Computed values

(010) CsRbSiBrI₅ surface in No. 44, 15.9 Å film by DFT (PBEsol) -> calculated VBM–CBM gap 0.30 eV
cubic Cs3AlF6 in Fm-3m, (110) surface, 9.8 Å film by DFT-LDA -> calculated VBM–CBM gap 4.77 eV
CsKAgSbCl6 in F-43m by HSE06@PBE -> calculated VBM–CBM gap 2.13 eV
CsRb in Pm-3m, (110) surface, 16.3 Å film by DFT (PBE) -> calculated VBM–CBM gap 0.00 eV
(101) Bi₂O₂Se surface in No. 139, 3.7 Å film by GLLB-SC -> calculated VBM–CBM gap 3.35 eV
HfMoO₅ in No. 6 by RPBE -> calculated VBM–CBM gap 0.67 eV
3R-MoS₂ by GW (G₀W₀@PBE) -> calculated VBM–CBM gap 1.20 eV
Rb₂KScH₆ in No. 225 by HSE03 -> calculated VBM–CBM gap 4.08 eV
RbBH₄, (001)-cut slab, about 10 Å thick (on the ordered crystal's own axes), with F for the outermost H by r2SCAN meta-GGA -> calculated VBM–CBM gap 5.97 eV
AlAs, (110)-cut slab, about 12 Å thick, with P for the outermost As by DFT-LDA -> calculated VBM–CBM gap 0.99 eV
Li₂PdO₂ in No. 71 by HSE06@PBE -> calculated VBM–CBM gap 3.16 eV
BiSbSTe₂ in No. 160 by HSE06 hybrid DFT -> calculated VBM–CBM gap 0.78 eV
InAl₂P₃ in No. 156 by DFT (PBEsol) -> calculated VBM–CBM gap 1.17 eV
Ba4TiNbSn2O12 in I4/mmm by RPBE -> calculated VBM–CBM gap 0.00 eV
TiSiO₄ in No. 119 by r2SCAN meta-GGA -> calculated VBM–CBM gap 2.49 eV
Al₃GaAs₂Sb₂ in No. 6 by DFT (PBEsol) (remark: doubtful: the gap is so narrow that the bands may be crossed or inverted) -> calculated VBM–CBM gap 0.07 eV